Calculated properties

G0W0@ωB97X-D3(BJ)//ωB97X-D3(BJ) gives gaseous BOCl2 (name: dichlorooxoboron) (remark: not checked against measurements) an electron binding energy of occupied level 7, numbered downward from the highest with degenerate levels taken together of 14.2 eV, an electron binding energy of occupied level 8, numbered downward from the highest with degenerate levels taken together of 15.0 eV, an electron binding energy of occupied level 9, numbered downward from the highest with degenerate levels taken together of 15.4 eV, an electron binding energy of occupied level 10, numbered downward from the highest with degenerate levels taken together of 15.6 eV, an electron binding energy of occupied level 11, numbered downward from the highest with degenerate levels taken together of 15.9 eV and an electron binding energy of occupied level 12, numbered downward from the highest with degenerate levels taken together of 16.4 eV. G0W0@ωB97X-D3(BJ)//ωB97X-D3(BJ) gives gaseous MoCl2Br3 (name: tribromodichloromolybdenum) (remark: not checked against measurements) an electron binding energy of occupied level 7, numbered downward from the highest with degenerate levels taken together of 11.2 eV, an electron binding energy of occupied level 8, numbered downward from the highest with degenerate levels taken together of 11.4 eV, an electron binding energy of occupied level 9, numbered downward from the highest with degenerate levels taken together of 12.2 eV, an electron binding energy of occupied level 10, numbered downward from the highest with degenerate levels taken together of 12.6 eV, an electron binding energy of occupied level 11, numbered downward from the highest with degenerate levels taken together of 12.7 eV and an electron binding energy of occupied level 12, numbered downward from the highest with degenerate levels taken together of 13.2 eV. G0W0@ωB97X-D3(BJ)//ωB97X-D3(BJ) gives gaseous Ta(OEt)4 (name: tetraethoxotantalum) (remark: not checked against measurements) an electron binding energy of occupied level 7, numbered downward from the highest with degenerate levels taken together of 13.2 eV, an electron binding energy of occupied level 8, numbered downward from the highest with degenerate levels taken together of 13.5 eV, an electron binding energy of occupied level 9, numbered downward from the highest with degenerate levels taken together of 14.1 eV, an electron binding energy of occupied level 10, numbered downward from the highest with degenerate levels taken together of 14.4 eV, an electron binding energy of occupied level 11, numbered downward from the highest with degenerate levels taken together of 15.4 eV and an electron binding energy of occupied level 12, numbered downward from the highest with degenerate levels taken together of 15.9 eV. G0W0@ωB97X-D3(BJ)//ωB97X-D3(BJ) gives gaseous Ta(iPr)F4 (name: tetrafluoro(isopropyl)tantalum) (remark: not checked against measurements) an electron binding energy of occupied level 7, numbered downward from the highest with degenerate levels taken together of 15.1 eV, an electron binding energy of occupied level 8, numbered downward from the highest with degenerate levels taken together of 15.6 eV, an electron binding energy of occupied level 9, numbered downward from the highest with degenerate levels taken together of 15.8 eV, an electron binding energy of occupied level 10, numbered downward from the highest with degenerate levels taken together of 15.9 eV, an electron binding energy of occupied level 11, numbered downward from the highest with degenerate levels taken together of 16.4 eV and an electron binding energy of occupied level 12, numbered downward from the highest with degenerate levels taken together of 16.6 eV. G0W0@ωB97X-D3(BJ)//ωB97X-D3(BJ) gives gaseous P(OH)(OiPr)2 (name: hydroxydiisopropoxyphosphine) an electron binding energy of occupied level 7, numbered downward from the highest with degenerate levels taken together of 13.0 eV, an electron binding energy of occupied level 8, numbered downward from the highest with degenerate levels taken together of 13.3 eV, an electron binding energy of occupied level 9, numbered downward from the highest with degenerate levels taken together of 13.7 eV, an electron binding energy of occupied level 10, numbered downward from the highest with degenerate levels taken together of 13.9 eV, an electron binding energy of occupied level 11, numbered downward from the highest with degenerate levels taken together of 14.0 eV and an electron binding energy of occupied level 12, numbered downward from the highest with degenerate levels taken together of 14.4 eV. G0W0@ωB97X-D3(BJ)//ωB97X-D3(BJ) gives gaseous SiEtF2 (name: ethyldifluorosilicon) (remark: not checked against measurements) an electron binding energy of occupied level 7, numbered downward from the highest with degenerate levels taken together of 15.3 eV, an electron binding energy of occupied level 8, numbered downward from the highest with degenerate levels taken together of 15.6 eV, an electron binding energy of occupied level 9, numbered downward from the highest with degenerate levels taken together of 16.2 eV, an electron binding energy of occupied level 10, numbered downward from the highest with degenerate levels taken together of 16.4 eV, an electron binding energy of occupied level 11, numbered downward from the highest with degenerate levels taken together of 16.6 eV and an electron binding energy of occupied level 12, numbered downward from the highest with degenerate levels taken together of 17.4 eV. G0W0@ωB97X-D3(BJ)//ωB97X-D3(BJ) predicts that gaseous ZrF2(OH)2 (name: difluorodihydroxozirconium) (remark: not checked against measurements) has an electron binding energy of occupied level 7, numbered downward from the highest with degenerate levels taken together of 30.7 eV, an electron binding energy of occupied level 8, numbered downward from the highest with degenerate levels taken together of 34.8 eV, an electron binding energy of occupied level 9, numbered downward from the highest with degenerate levels taken together of 39.1 eV and an electron binding energy of occupied level 10, numbered downward from the highest with degenerate levels taken together of 39.6 eV. G0W0@ωB97X-D3(BJ)//ωB97X-D3(BJ) predicts that gaseous ZrEtCl (name: chloro(ethyl)zirconium) (remark: not checked against measurements; a ground state's spin is unsure) has an electron binding energy of occupied level 7, numbered downward from the highest with degenerate levels taken together of 13.7 eV, an electron binding energy of occupied level 8, numbered downward from the highest with degenerate levels taken together of 15.3 eV, an electron binding energy of occupied level 9, numbered downward from the highest with degenerate levels taken together of 15.9 eV, an electron binding energy of occupied level 10, numbered downward from the highest with degenerate levels taken together of 20.2 eV, an electron binding energy of occupied level 11, numbered downward from the highest with degenerate levels taken together of 24.0 eV and an electron binding energy of occupied level 12, numbered downward from the highest with degenerate levels taken together of 35.8 eV. G0W0@ωB97X-D3(BJ)//ωB97X-D3(BJ) predicts that gaseous [CuCl]2 (name: copper monochloride dimer) (remark: not checked against measurements) has an electron binding energy of occupied level 7, numbered downward from the highest with degenerate levels taken together of 10.6 eV, an electron binding energy of occupied level 8, numbered downward from the highest with degenerate levels taken together of 11.0 eV, an electron binding energy of occupied level 9, numbered downward from the highest with degenerate levels taken together of 12.0 eV, an electron binding energy of occupied level 10, numbered downward from the highest with degenerate levels taken together of 12.1 eV, an electron binding energy of occupied level 11, numbered downward from the highest with degenerate levels taken together of 12.9 eV and an electron binding energy of occupied level 12, numbered downward from the highest with degenerate levels taken together of 13.0 eV. G0W0@ωB97X-D3(BJ)//ωB97X-D3(BJ) gives gaseous GeH3(NHMe) (name: (methylamino)germane) an electron binding energy of occupied level 7, numbered downward from the highest with degenerate levels taken together of 16.1 eV and an electron binding energy of occupied level 8, numbered downward from the highest with degenerate levels taken together of 18.6 eV. G0W0@ωB97X-D3(BJ)//ωB97X-D3(BJ) gives gaseous SiH2(OSiH3) (name: dihydrido(siloxo)silicon) (remark: not checked against measurements) an electron binding energy of occupied level 7, numbered downward from the highest with degenerate levels taken together of 14.4 eV, an electron binding energy of occupied level 8, numbered downward from the highest with degenerate levels taken together of 14.7 eV, an electron binding energy of occupied level 9, numbered downward from the highest with degenerate levels taken together of 15.1 eV, an electron binding energy of occupied level 10, numbered downward from the highest with degenerate levels taken together of 17.0 eV, an electron binding energy of occupied level 11, numbered downward from the highest with degenerate levels taken together of 17.3 eV and an electron binding energy of occupied level 12, numbered downward from the highest with degenerate levels taken together of 19.6 eV. G0W0@ωB97X-D3(BJ)//ωB97X-D3(BJ) gives gaseous Rh(NH3) (name: amminerhodium) (remark: not checked against measurements) an electron binding energy of occupied level 7, numbered downward from the highest with degenerate levels taken together of 12.9 eV, an electron binding energy of occupied level 8, numbered downward from the highest with degenerate levels taken together of 17.7 eV and an electron binding energy of occupied level 9, numbered downward from the highest with degenerate levels taken together of 28.7 eV. G0W0@ωB97X-D3(BJ)//ωB97X-D3(BJ) predicts that gaseous SiMe3(nPr) (name: trimethyl(propyl)silane) has an electron binding energy of occupied level 7, numbered downward from the highest with degenerate levels taken together of 13.8 eV, an electron binding energy of occupied level 8, numbered downward from the highest with degenerate levels taken together of 14.3 eV, an electron binding energy of occupied level 9, numbered downward from the highest with degenerate levels taken together of 14.7 eV, an electron binding energy of occupied level 10, numbered downward from the highest with degenerate levels taken together of 15.8 eV and an electron binding energy of occupied level 11, numbered downward from the highest with degenerate levels taken together of 19.4 eV. G0W0@ωB97X-D3(BJ)//ωB97X-D3(BJ) gives gaseous Ge(OMe)3 (name: trimethoxogermanium) (remark: not checked against measurements) an electron binding energy of occupied level 7, numbered downward from the highest with degenerate levels taken together of 11.7 eV, an electron binding energy of occupied level 8, numbered downward from the highest with degenerate levels taken together of 12.4 eV, an electron binding energy of occupied level 9, numbered downward from the highest with degenerate levels taken together of 12.8 eV, an electron binding energy of occupied level 10, numbered downward from the highest with degenerate levels taken together of 14.9 eV, an electron binding energy of occupied level 11, numbered downward from the highest with degenerate levels taken together of 14.9 eV and an electron binding energy of occupied level 12, numbered downward from the highest with degenerate levels taken together of 14.9 eV. G0W0@ωB97X-D3(BJ)//ωB97X-D3(BJ) predicts that gaseous SiEt (name: ethylsilicon) (remark: not checked against measurements) has an electron binding energy of occupied level 7, numbered downward from the highest with degenerate levels taken together of 14.1 eV, an electron binding energy of occupied level 8, numbered downward from the highest with degenerate levels taken together of 15.5 eV, an electron binding energy of occupied level 9, numbered downward from the highest with degenerate levels taken together of 15.7 eV, an electron binding energy of occupied level 10, numbered downward from the highest with degenerate levels taken together of 20.7 eV and an electron binding energy of occupied level 11, numbered downward from the highest with degenerate levels taken together of 24.3 eV. G0W0@ωB97X-D3(BJ)//ωB97X-D3(BJ) predicts that gaseous GeI2 (name: diiodogermylene) (remark: not checked against measurements) has an electron binding energy of occupied level 7, numbered downward from the highest with degenerate levels taken together of 20.9 eV and an electron binding energy of occupied level 8, numbered downward from the highest with degenerate levels taken together of 21.8 eV. G0W0@ωB97X-D3(BJ)//ωB97X-D3(BJ) predicts that gaseous dmp (name: 3-dimethylaminopropyl radical) (remark: not checked against measurements) has an electron binding energy of occupied level 7, numbered downward from the highest with degenerate levels taken together of 13.8 eV, an electron binding energy of occupied level 8, numbered downward from the highest with degenerate levels taken together of 14.4 eV, an electron binding energy of occupied level 9, numbered downward from the highest with degenerate levels taken together of 14.9 eV, an electron binding energy of occupied level 10, numbered downward from the highest with degenerate levels taken together of 15.7 eV, an electron binding energy of occupied level 11, numbered downward from the highest with degenerate levels taken together of 16.3 eV and an electron binding energy of occupied level 12, numbered downward from the highest with degenerate levels taken together of 16.3 eV. G0W0@ωB97X-D3(BJ)//ωB97X-D3(BJ) gives gaseous Ta(vinyl)F4 (name: tetrafluoro(vinyl)tantalum) (remark: not checked against measurements) an electron binding energy of occupied level 7, numbered downward from the highest with degenerate levels taken together of 15.8 eV, an electron binding energy of occupied level 8, numbered downward from the highest with degenerate levels taken together of 16.2 eV, an electron binding energy of occupied level 9, numbered downward from the highest with degenerate levels taken together of 16.7 eV, an electron binding energy of occupied level 10, numbered downward from the highest with degenerate levels taken together of 16.9 eV, an electron binding energy of occupied level 11, numbered downward from the highest with degenerate levels taken together of 17.1 eV and an electron binding energy of occupied level 12, numbered downward from the highest with degenerate levels taken together of 17.2 eV. G0W0@ωB97X-D3(BJ)//ωB97X-D3(BJ) predicts that gaseous GeH2Br (name: bromogermyl radical) (remark: not checked against measurements) has an electron binding energy of occupied level 7, numbered downward from the highest with degenerate levels taken together of 13.0 eV, an electron binding energy of occupied level 8, numbered downward from the highest with degenerate levels taken together of 13.4 eV, an electron binding energy of occupied level 9, numbered downward from the highest with degenerate levels taken together of 17.8 eV, an electron binding energy of occupied level 10, numbered downward from the highest with degenerate levels taken together of 18.5 eV and an electron binding energy of occupied level 11, numbered downward from the highest with degenerate levels taken together of 24.2 eV. G0W0@ωB97X-D3(BJ)//ωB97X-D3(BJ) predicts that gaseous SiMe2(OiPr) (name: isopropoxodimethylsilicon) (remark: not checked against measurements) has an electron binding energy of occupied level 7, numbered downward from the highest with degenerate levels taken together of 13.0 eV, an electron binding energy of occupied level 8, numbered downward from the highest with degenerate levels taken together of 13.3 eV, an electron binding energy of occupied level 9, numbered downward from the highest with degenerate levels taken together of 13.9 eV, an electron binding energy of occupied level 10, numbered downward from the highest with degenerate levels taken together of 14.3 eV, an electron binding energy of occupied level 11, numbered downward from the highest with degenerate levels taken together of 14.5 eV and an electron binding energy of occupied level 12, numbered downward from the highest with degenerate levels taken together of 14.9 eV. G0W0@ωB97X-D3(BJ)//ωB97X-D3(BJ) gives gaseous MoO2F (name: fluorodioxomolybdenum) (remark: not checked against measurements) an electron binding energy of occupied level 7, numbered downward from the highest with degenerate levels taken together of 15.0 eV, an electron binding energy of occupied level 8, numbered downward from the highest with degenerate levels taken together of 15.9 eV, an electron binding energy of occupied level 9, numbered downward from the highest with degenerate levels taken together of 16.2 eV, an electron binding energy of occupied level 10, numbered downward from the highest with degenerate levels taken together of 16.9 eV, an electron binding energy of occupied level 11, numbered downward from the highest with degenerate levels taken together of 28.9 eV and an electron binding energy of occupied level 12, numbered downward from the highest with degenerate levels taken together of 36.5 eV. G0W0@ωB97X-D3(BJ)//ωB97X-D3(BJ) predicts that gaseous GeH2(OH)2 (name: dihydroxygermane) has an electron binding energy of occupied level 7, numbered downward from the highest with degenerate levels taken together of 17.3 eV and an electron binding energy of occupied level 8, numbered downward from the highest with degenerate levels taken together of 19.6 eV. G0W0@ωB97X-D3(BJ)//ωB97X-D3(BJ) gives gaseous Ge(SiH3)3 (name: tris(silyl)germanium) (remark: not checked against measurements) an electron binding energy of occupied level 7, numbered downward from the highest with degenerate levels taken together of 15.5 eV, an electron binding energy of occupied level 8, numbered downward from the highest with degenerate levels taken together of 17.9 eV and an electron binding energy of occupied level 9, numbered downward from the highest with degenerate levels taken together of 18.9 eV. G0W0@ωB97X-D3(BJ)//ωB97X-D3(BJ) gives gaseous Mo(NtBu)F (name: (tert-butylimido)fluoromolybdenum) (remark: not checked against measurements) an electron binding energy of occupied level 7, numbered downward from the highest with degenerate levels taken together of 12.5 eV, an electron binding energy of occupied level 8, numbered downward from the highest with degenerate levels taken together of 12.6 eV, an electron binding energy of occupied level 9, numbered downward from the highest with degenerate levels taken together of 13.4 eV, an electron binding energy of occupied level 10, numbered downward from the highest with degenerate levels taken together of 13.7 eV, an electron binding energy of occupied level 11, numbered downward from the highest with degenerate levels taken together of 14.2 eV and an electron binding energy of occupied level 12, numbered downward from the highest with degenerate levels taken together of 14.2 eV. G0W0@ωB97X-D3(BJ)//ωB97X-D3(BJ) gives gaseous GeCl2(OH)2 (name: dichlorodihydroxygermane) an electron binding energy of occupied level 7, numbered downward from the highest with degenerate levels taken together of 14.4 eV, an electron binding energy of occupied level 8, numbered downward from the highest with degenerate levels taken together of 14.9 eV, an electron binding energy of occupied level 9, numbered downward from the highest with degenerate levels taken together of 16.8 eV, an electron binding energy of occupied level 10, numbered downward from the highest with degenerate levels taken together of 17.4 eV and an electron binding energy of occupied level 11, numbered downward from the highest with degenerate levels taken together of 19.9 eV. G0W0@ωB97X-D3(BJ)//ωB97X-D3(BJ) gives gaseous B(OiPr)2 (name: diisopropoxoboron) (remark: not checked against measurements) an electron binding energy of occupied level 7, numbered downward from the highest with degenerate levels taken together of 13.2 eV, an electron binding energy of occupied level 8, numbered downward from the highest with degenerate levels taken together of 13.3 eV, an electron binding energy of occupied level 9, numbered downward from the highest with degenerate levels taken together of 14.0 eV, an electron binding energy of occupied level 10, numbered downward from the highest with degenerate levels taken together of 14.0 eV, an electron binding energy of occupied level 11, numbered downward from the highest with degenerate levels taken together of 14.1 eV and an electron binding energy of occupied level 12, numbered downward from the highest with degenerate levels taken together of 14.3 eV. G0W0@ωB97X-D3(BJ)//ωB97X-D3(BJ) predicts that gaseous AlMe2 (name: dimethylaluminium) (remark: not checked against measurements) has an electron binding energy of occupied level 7, numbered downward from the highest with degenerate levels taken together of 14.1 eV and an electron binding energy of occupied level 8, numbered downward from the highest with degenerate levels taken together of 21.9 eV. G0W0@ωB97X-D3(BJ)//ωB97X-D3(BJ) gives gaseous PdCp(allyl) (name: (allyl)(cyclopentadienyl)palladium) (remark: not checked against measurements) an electron binding energy of occupied level 7, numbered downward from the highest with degenerate levels taken together of 10.9 eV, an electron binding energy of occupied level 8, numbered downward from the highest with degenerate levels taken together of 11.3 eV, an electron binding energy of occupied level 9, numbered downward from the highest with degenerate levels taken together of 12.7 eV, an electron binding energy of occupied level 10, numbered downward from the highest with degenerate levels taken together of 13.1 eV, an electron binding energy of occupied level 11, numbered downward from the highest with degenerate levels taken together of 13.4 eV and an electron binding energy of occupied level 12, numbered downward from the highest with degenerate levels taken together of 13.6 eV. G0W0@ωB97X-D3(BJ)//ωB97X-D3(BJ) predicts that gaseous CrCl4 (name: chromium tetrachloride) (remark: not checked against measurements) has an electron binding energy of occupied level 7, numbered downward from the highest with degenerate levels taken together of 14.4 eV, an electron binding energy of occupied level 8, numbered downward from the highest with degenerate levels taken together of 14.4 eV, an electron binding energy of occupied level 9, numbered downward from the highest with degenerate levels taken together of 25.4 eV and an electron binding energy of occupied level 10, numbered downward from the highest with degenerate levels taken together of 25.8 eV. G0W0@ωB97X-D3(BJ)//ωB97X-D3(BJ) predicts that gaseous NiCp(allyl) (name: (allyl)(cyclopentadienyl)nickel) (remark: not checked against measurements) has an electron binding energy of occupied level 7, numbered downward from the highest with degenerate levels taken together of 11.2 eV, an electron binding energy of occupied level 8, numbered downward from the highest with degenerate levels taken together of 12.9 eV, an electron binding energy of occupied level 9, numbered downward from the highest with degenerate levels taken together of 13.2 eV, an electron binding energy of occupied level 10, numbered downward from the highest with degenerate levels taken together of 13.6 eV, an electron binding energy of occupied level 11, numbered downward from the highest with degenerate levels taken together of 13.7 eV and an electron binding energy of occupied level 12, numbered downward from the highest with degenerate levels taken together of 14.6 eV. G0W0@ωB97X-D3(BJ)//ωB97X-D3(BJ) gives gaseous dmap (name: 1-dimethylamino-2-propoxyl radical) (remark: not checked against measurements) an electron binding energy of occupied level 7, numbered downward from the highest with degenerate levels taken together of 13.0 eV, an electron binding energy of occupied level 8, numbered downward from the highest with degenerate levels taken together of 13.3 eV, an electron binding energy of occupied level 9, numbered downward from the highest with degenerate levels taken together of 13.6 eV, an electron binding energy of occupied level 10, numbered downward from the highest with degenerate levels taken together of 14.0 eV, an electron binding energy of occupied level 11, numbered downward from the highest with degenerate levels taken together of 14.1 eV and an electron binding energy of occupied level 12, numbered downward from the highest with degenerate levels taken together of 14.4 eV.